crystal & symmetry & case & measured & method & remark & result \\
\hline
Ga$_{3}$Te$_{2}$S & No. 164 & P3m1 order with 17% unlike pairs & - & SCAN & doubtful: a label or description may not fit the structure that was computed & density of states within about 0.4 eV of the Fermi level 0.361 states/eV per atom \\
PdCu$_{2}$O$_{4}$ & No. 88 & - & - & GGA-PBEsol & - & density 6.884 g/cm³; mean distance to the nearest neighbour 1.876 Å; lattice constant a 5.333 Å; lattice constant c 10.10 Å; mean distance from the Pd site to its 4 nearest neighbours 1.996 Å \\
Sn$_{4}$Se$_{3}$S$_{3}$Te$_{2}$ & - & 2D sheet & - & GGA-PBE & - & density of states within about 0.2 eV of the Fermi level 0.228 states/eV per atom \\
Cd$_{2}$HgZnS$_{4}$ & No. 156 & P3m1 order with 10% unlike pairs & - & PET-OMat-S (machine-learned potential) & - & formation energy -0.53 eV/atom \\
K$_{2}$NaCl$_{3}$ & No. 164 & +1.2% biaxial strain in the (0001) plane & - & HSE06@PBE & - & calculated band gap 6.18 eV \\
Pt$_{2}$Pd$_{4}$Ge$_{2}$Si & No. 6 & - & - & PET-OMat-S (machine-learned potential) & - & shear modulus (Hill average) 41.06 GPa; Young's modulus (Hill average) 113.7 GPa \\
Mg2Zn2SeTe3 & Pmm2 & +5.4% shear strain between [001] and [010] & - & PET-MAD-S 1.6 (machine-learned potential) & - & lowest optical phonon at the zone centre (negative if imaginary) 48.66 cm⁻¹ \\
Li5FBr4 & I4/mmm & - & - & GGA-PBE & - & hole mass (harmonic mean over directions) 1.152 m_e \\
GaAl$_{3}$O$_{6}$ & No. 148 & -3% uniaxial strain along [0001] & - & CHGNet 0.3.0 (machine-learned potential) & - & volume 9.5 Å³/atom \\
paraelectric LiNbO3 & R-3c & +1.5% biaxial strain in the (11-20) plane & unstrained LiNbO3 (R3c): smallest direct gap = 4.0 eV (single crystal, 298 K, direct transition) & GLLB-SC & - & calculated smallest direct gap 4.819 eV \\
Hf$_{2}$ZrSnS$_{8}$ & No. 111 & at 5 GPa & - & LDA & - & electron effective mass 0.24 m_e \\
SnZrTi$_{2}$O$_{8}$ & No. 115 & - & - & r²SCAN & doubtful: it includes the strain energy of another functional's geometry & formation energy -2.96 eV/atom \\